{"compound": "alpha-GaN", "system": "substitutional phosphorus on the nitrogen site adjacent to the nitrogen vacancy, charge 0, spin 1/2, about Cs symmetry, nucleus: Ga with 4 N at 1.94 to 1.95 Å, 3.2 Å from the atom with the most spin, mean of 2 alike", "method": "r²SCAN on HSE06 geometries", "remark": "the isotropic part lacks core polarization; in a test radical the isotropic part was over 25% off the all-electron value", "A_iso(⁶⁹Ga) [MHz]": 49.8, "axial hyperfine coupling constant b of ⁶⁹Ga (with A∥ = a + 2b) [MHz]": 2.29}